Computed values

crystal & space group & system & functional & remark & result \\
\hline
6-coordinate surface site on α-AlF3(01-12) & - & reaction Al* + 3 F* + 3 SiBr4(g) → Al vacancy + AlBr3(g) + 3 SiFBr3(g) at a top Al atom (originally bonded to 6 F), 1.92 nm² cell & rev-vdW-DF2//r2SCAN+rVV10 & r2SCAN+rVV10 missed its lab check on which materials etch & overall reaction energy per atom removed 4.10 eV \\
wurtzite AlN & P63mc & Sc on Al's site next to Ti on Al's site, in its lowest form at each charge & r2SCAN & not checked against measurements & ΔV_rel (q = -1, E_F = E_V) 13.1 Å3; charge-state -1 relaxation volume, Fermi level pinned to the conduction band edge 6.4 Å3; rate of change of the formation energy with equibiaxial tensile strain in (001), charge -1, Fermi level at the top of the valence band -501 meV/%; dE_f/dε for uniaxial stress ∥ [100] (ε > 0 in tension, q = -1, E_F = E_VBM, min. over orientations) -181 meV/%; formation energy change per unit tensile strain under [100] uniaxial stress, highest value over orientations, q = -1, E_F at the valence band maximum -175 meV/% \\
4H-SiC & - & complex of a substitutional Mg impurity at the Si site and a substitutional vanadium impurity at the Si site, 4H polytype, charge +1, Cs symmetry & PBEsol at r2SCAN's lattice & - & ⟨d(Mg–C)⟩ over 4 C neighbors of the defect Mg 2.113 angstrom \\
fluorinated monoclinic ZrO2(-111), with 18.0 F per nm² & - & etch step HF(g) → F (on 1 Zr) + H (on 1 O), with the surface's Zr-F and Zr-F formed, and O-Zr and Zr-F parted (HF splitting its H-F bond, starting over Zr and O), 1.33 nm² cell & r2SCAN+rVV10 & the surface is metastable, as it has a lower form & computed initial thin-slab band gap including surface states 4.71 eV; computed electronic gap of the thin slab model with surface-bound products, counting surface states 4.58 eV \\
amorphous In-Ga-Zn oxide (In:Ga:Zn = 5:1:3) & - & In atom (with a share of the trapped electrons; neighbours O at 2.11, 2.19, 2.20 and 2.22 Å; nearest metal In at 2.96 Å; 1.9 Å from the defect) at an O vacancy (charge 0; the missing O was bonded to 4 In; nearest metals In at 1.8 Å, In at 1.9 Å, In at 1.9 Å, In at 3.6 Å and In at 3.7 Å) & r2SCAN & a learned potential made the glass & defect-induced increase in the s-electron population of the atom's sphere 0.07 \\
fully NH-covered TiN(111), with NH on the N sites that continue the bulk lattice & - & C atom (bonded to 2 C and O) of intact adsorbed hexafluoroacetylacetone (enol), coverage 1.08 per nm² & r2SCAN on r2SCAN+rVV10 geometries & an idealized termination; a bond of the surface opens & Bader atomic charge q(C) in the electronic ground state 0.44 e; final-state Bader charge of C, including the core-hole charge -0.59 e; adsorbate's uptake of Bader electrons in response to core ionisation (overstates the charge transfer) 0.67 \\
HfZrO4 & Pc, monoclinic & point defect Rh_Hf, net spin 1 μB at charge -4 and 0 μB at charge -5, in a metastable form at charge -5 & DD-r2SCAN & it has rearranged away from the named sites; one charge is never the lowest (negative U); the host also self-traps holes; such values missed their lab check & emission linewidth at 0 K for hole capture by the -5 charge state 0.49 eV \\
CH3(ads) → CH2(ads) + H(ads) on Al/Cu-terminated η2-CuAl(001) in the b < c < a axis setting & - & - & rev-vdW-DF2 & - & C-H bond length in the transition state (breaking bond) 1.62 angstrom; magnitude of the TS imaginary frequency with the slab atoms held fixed 1244 cm^-1; total net Bader charge of the adsorbed species in the TS geometry -1.24 e; E_ZPE(TS) − E_ZPE(IS) -0.17 eV \\
an intermediate of the gas-phase ligand exchange ScBr3 + Al(C2H5)3 → Sc(C2H5)Br2 + Al(C2H5)2Br & - & singlet, with both the old and the new bonds & PBE0-D3(BJ)//ωB97X-D3(BJ) & not checked against measurements & H − H(separated reactants) at 298 K -157.9 kJ mol⁻¹ \\
clean Si(111)-(2×2) with adatoms & - & neutral Pb atom on Si's site, 1.54 nm² cell & r2SCAN+rVV10 & this method missed its lab check & E_seg(L6→adatom), negative for favourable segregation -1.89 eV; energy change on moving the atom from the sixth atomic layer to a top-layer site that bears an adatom, negative if favourable -0.97 eV; sixth-to-top-layer segregation energy for the threefold site, negative if favorable -1.31 eV; E(layer 2) − E(layer 6) -0.54 eV; subsurface segregation energy from layer 6 to layer 3, negative if favored -0.27 eV \\
ruthenium (0001) bearing a complete H adlayer in the fcc positions & - & C atom (in a molecule with no bond to the surface; bonded to 3 H and C; one of 2 alike) of intact adsorbed SiMe3(NEt2), coverage 0.99 per nm² & r2SCAN ΔSCF on r2SCAN+rVV10 geometries & not checked against measurements; at best metastable, as a reacted form is lower & core-level C 1s binding-energy shift (relative to C bonded to 3 H and C in gaseous SiMe3(NEt2), after adding the adsorbate-free surface's work function) -1.08 eV; initial-state part of the C 1s shift (relative to C bonded to 3 H and C in gaseous SiMe3(NEt2), after adding the adsorbate-free surface's work function) 0.47 eV; final-state (screening) part of the C 1s shift (relative to C bonded to 3 H and C in gaseous SiMe3(NEt2), after adding the adsorbate-free surface's work function) -1.55 eV \\
I-doped ZnTe (F-43m, 2.8×10²⁰ cm⁻³, 1.56% of Te sites substituted) & - & periodic array of neutral dopants, at the undoped r2SCAN+rVV10 lattice, no spin-orbit coupling & r2SCAN & not checked against measurements & free-electron density normalized to the dopant density (n/N_dop) 1 \\
cubic InP & F-43m, cubic & point defect K_In, charge -2, K relaxed off the site, no free-carrier scattering & r2SCAN + T-matrix and Boltzmann transport & this method missed its lab check on dopants that give free carriers; the defect's scattering is probably a little low & phonon thermal conductivity at 300 K and a defect density of 1 × 10¹⁷ cm⁻³ 62.8 W m⁻¹ K⁻¹; κ_ph (T = 300 K, n_def = 1 × 10¹⁸ cm⁻³) 54.1 W m⁻¹ K⁻¹; κ_ph (T = 300 K, n_def = 1 × 10¹⁹ cm⁻³) 33.8 W m⁻¹ K⁻¹; κ_ph (T = 300 K, N_def = 1 × 10²⁰ cm⁻³) 16.0 W m⁻¹ K⁻¹; lattice thermal conductivity at 300 K for a defect concentration of 1 × 10²¹ cm⁻³ 5.90 W m⁻¹ K⁻¹ \\
parallel bilayer of GaSe-type AlSe on PtSe2 in AbC BccB stacking & - & sites lettered from the bottom, anions in capitals, strained to a common lattice & optB86b-vdW & not checked against measurements; sensitive to the choice of valence shells & energy relative to AbC AbbA stacking 4.42 meV per unit cell; interlayer separation measured between the facing planes of atoms 3.182 angstrom \\
oxidation of the Si–H bond in the silicon cluster model SiH(SiH3)2–H by HO2⁻ in aqueous solution & - & 2 further explicit waters, etchant at 1 mol/L, multistep oxidation & r2SCAN-D4/SMD//B3LYP-D4 & this method missed its lab check & relative Gibbs energy of the pre-reactive complex (25 °C, separated reactants as zero) 28.6 kJ mol⁻¹; ΔG_TS1 relative to the sum of the isolated reactants (Si–O bond making, T = 25 °C) 31.8 kJ mol⁻¹; ΔG of the adduct intermediate with respect to the separate reactants at 25 °C 23.2 kJ mol⁻¹; free energy of the second transition state (H–O bond forming, Si–H and O–O bonds breaking, hydrogen transfer) with respect to the isolated reactants at 25 °C 39.3 kJ mol⁻¹; free energy of the product complex with respect to the isolated reactants at 25 °C -409.2 kJ mol⁻¹ \\
amorphous InGaZnO_x (In/Ga/Zn molar ratio 2/1/2) & - & O atom (bonded to 3 In and 1 Ga; 2.81 Å from the defect) at an O vacancy holding one H (charge -1; as H on metal; the missing O was bonded to 2 In and 1 Ga; nearest metals Ga at 1.6 Å, In at 1.6 Å, In at 2.8 Å, Ga at 3.2 Å and Zn at 3.5 Å) & r2SCAN & not checked against measurements; a learned potential made the glass; it may ionize in a larger cell; metals trap two of the electrons, and in HSE06 such forms are almost never as stable as charge +1; without the cell's charged background, about 0.2 eV higher per unit of positive charge; with the core hole its sign may differ & initial-state chemical shift of the O 1s binding energy from its mean in the defect-free film -0.02 eV; initial-state chemical shift of the O 1s XPS binding energy from the same atom's defect-free value 0.19 eV \\
vapor-phase ligand-exchange reaction of Ti(CH3CH(CH3)O)4 with SiH2Cl2 to Ti(CH3CH(CH3)O)3Cl + SiH2ClOCH(CH3)2 & - & - & transition-state theory with Eckart tunneling on PBE0-D3(BJ)//ωB97X-D3(BJ) & not checked against measurements; overstated, as the saddle lies below the reactants & log₁₀ of the rate coefficient in cm³ molecule⁻¹ s⁻¹ at 100 °C in the high-pressure limit -17.3; log₁₀ of the rate coefficient in cm³ molecule⁻¹ s⁻¹ at 200 °C in the high-pressure limit -17.1; log₁₀ of the rate coefficient in cm³ molecule⁻¹ s⁻¹ at 300 °C in the high-pressure limit -16.9; log₁₀ of the rate coefficient in cm³ molecule⁻¹ s⁻¹ at 400 °C in the high-pressure limit -16.8 \\
a-SiO2 with F (reconstructed) & - & one impact of a neutral 5 eV O atom, incident along the normal, aimed at a point 0.1 Å from the highest Si atom, on a line that passes 0.89 Å from F 0.8 Å above the top and 0.10 Å from Si 0.4 Å below the top, slab at 0 K & r2SCAN & not checked against measurements; one trajectory, not a mean; a learned potential made the glass & net energy change after the O impact: relaxed slab with the O plus whatever left it at rest, minus pristine slab plus free O -0.97 eV \\
zincblende AlAs & - & (O_As–H_i) defect complex, charge +2, atom: O with 1 H at 0.98 Å and 2 Al at 1.93 Å, part of the defect & r2SCAN ΔSCF & such values missed their lab check; one k-point can split like atoms by about 0.3 eV & O 1s core-level shift with respect to O_As in the +1 charge state 1.64 eV; initial-state contribution to the O 1s core-level shift relative to substitutional O on the As site in charge state +1 0.96 eV; final-state contribution to the O 1s core-level shift relative to O on the As site in charge state +1 0.68 eV \\
Ir(EtCp)(cod) adsorbed on Ir(111) precovered with 3.7 CO per nm² & - & 1.61 nm² cell, cod: 1,5-cyclooctadiene & optB88-vdW//rev-vdW-DF2 & the same calculation in rev-vdW-DF2 missed its lab check on clean surfaces; it binds differently on the clean surface & change in E_ads with respect to the pristine surface (positive = less strongly bound) -0.21 eV \\
aqueous conversion of [FeCl2(OH)(H2O)2]⁻ (trigonal bipyramidal, quintet) to [FeCl2(OH)]⁻ (trigonal planar, quintet) & - & balanced by liquid water & ωB97M-V/SMD//B3LYP-D4 with no outer waters & not checked against measurements & standard Gibbs energy change at 25 °C 6.1 kJ mol⁻¹ \\
near-interface O vacancy in HfO2/GaN(0001) & - & 3.5 Å into the amorphous HfO2 from interface 2, the N face, (000-1), of GaN against HfO2, at a site bonded to 4 Hf & TASK & one site in one model; includes a wider rearrangement of the stack; a nearby site is lower; a lower state of another sort isn't counted; not converged with the cell's size; a lower structure may be missing; the same calculation in HSE06 missed its lab check & defect effective U parameter centered on charge state +1 -1.20 eV \\
hexagonal V2AlC & P63/mmc, hexagonal & point defect Cd_i & RPBE on r2SCAN geometries & not checked against measurements; it pushes an atom of Al off its site & E_sol(Cd) vs. bulk Cd 4.57 eV \\
(110) surface of MgF2 & - & reaction Mg(SCH3)* + F* → Mg vacancy + MgF(SCH3)(g) at a top Mg atom (originally bonded to 5 F), 1.58 nm² cell & rev-vdW-DF2//r2SCAN+rVV10 & not checked against measurements & desorption energy (E_des) of the etch product 4.82 eV \\
gaseous AlC6H20PSi2 in the saturated vapor over solid Al3(C6H18PSi2)3H6 (C6H18PSi2 has SMILES C[Si](C)(C)[P-][Si](C)(C)C) & - & molecular crystal, space group P63 & r2SCAN+rVV10//rev-vdW-DF2 & the same calculation in rev-vdW-DF2 missed its lab check on differences between like compounds; melting and decomposition are ignored & equilibrium mole fraction at the temperature corresponding to a vapor pressure of 1 mmHg 0.00010 \\
aqueous [Ru(C4H3O6)(OH)(H2O)2] & - & octahedral, triplet, ligand bound by 1 alcohol O and 2 carboxyl O, protonated at alcohol O; ligand, in any protonation state: L-tartrate & ωB97M-V/SMD//B3LYP-D4 with no outer waters & - & Ru IAO atomic charge 1.63 e; ligand IAO charge, L-tartrate -1.66 e; average intrinsic atomic orbital (IAO) charge per coordinated water molecule 0.21 e; IAO charge on the hydroxide ligand -0.38 e; most positive IAO partial charge among the hydrogen atoms 0.451 e; Ru atomic spin density 1.57 \\
zinc-blende ZnS & F-43m & Ni on Zn's site, with the pure elements as reservoirs & HSE06 & a hybrid suits this metal reservoir poorly; not checked against measurements & midgap formation energy 0.77 eV; preferred defect charge q with the electron chemical potential at mid-gap 0.00 e; formation energy (charge 0, Fermi level at VBM) 0.77 eV; formation energy (charge -1, Fermi level at VBM) 3.06 eV \\
amorphous ternary oxide containing gallium and zinc in a mole ratio of 5 to 1 & - & O atom (bonded to 2 Ga and 1 Zn; 3.00 Å from the defect) at an O vacancy holding one H (charge -1; as H on metal; the missing O was bonded to 3 Ga; nearest metals Ga at 1.8 Å, Ga at 1.8 Å, Ga at 1.9 Å, Zn at 3.6 Å and Ga at 3.6 Å) & r2SCAN & not checked against measurements; a learned potential made the glass; metals trap two of the electrons; without the cell's charged background, about 0.2 eV higher per unit of positive charge; with the core hole its sign may differ & initial-state chemical shift of the O 1s binding energy from its mean in the defect-free film -0.13 eV; initial-state chemical shift of the O 1s XPS binding energy from the same atom's defect-free value -0.07 eV \\
silicon monovacancy near the interface of Si3N4 with the (001) face of silicon & - & 1.2 Å into the Si from interface 1, at a site bonded to 2 N + 2 Si & HSE06 & one site in one model; the defect moves or rebonds away from this site; includes a wider rearrangement of the stack; its rebonding leaves an atom further out short of a bond; this method missed its lab check & vertical trap level E_T − E_V(Si) for charge 0 → -1 1.39 eV; E_rel (q: 0 → -1, after the vertical transition) 0.39 eV; vertical trap level E_T − E_V(Si) for charge -1 → 0 0.38 eV; E_rel (q: -1 → 0, after the vertical transition) 0.62 eV; ΔQ = (Σ m_i ΔR_i²)^½ between charge states 0 and -1 2.8 amu^½ Å \\
reaction Ti(N(CH3)2)2Cl2* + H* → Ti(N(CH3)2)Cl2* + HN(CH3)2* on Si/Ti-terminated C54-TiSi2(131) (axes a < b < c) & - & - & harmonic transition-state theory on optB88-vdW//rev-vdW-DF2 & the same calculation in rev-vdW-DF2 missed its lab check on barriers & lg(k_f/s⁻¹) at 200 °C, site-normalised, unit coverages 0.9; lg(k_f/s⁻¹) at 300 °C, site-normalised, unit coverages 3.2; lg(k_f/s⁻¹) at 400 °C, site-normalised, unit coverages 4.8; log₁₀(k_−1/s⁻¹), reverse step, per site with θ = 1 for each reacting adsorbate, T = 300 °C -7.2 \\
bare tetragonal SrTiO3(001), TiO2-ended & - & ordered monolayer of the carboxylic acid C11H5F17O2 (R-COOH → RCOO* + H*, R = 1H,1H,2H,2H-perfluorodecyl, H* on a surface anion), 2.2 molecules per nm², 2 per cell & BEEF-vdW on rev-vdW-DF2 geometries & this kind of calculation missed its lab check; such changes were mostly too negative & work function change upon coating (vacuum level shift, no band bending) -0.21 eV \\
rhombohedral Pb2ZrTiO6 & R3m, rhombohedral & point defect Se_O, on the 9b site with 1 Ti + 1 Zr neighbours at a mean 2.05 Å & HSE06 & a lower state may be missing; an unsure finite-size correction; the host's gap is unsure & charge-state transition level (0/6+) referenced to the VBM 1.32 eV; charge-state transition level (0/6+) under the CBM 2.60 eV \\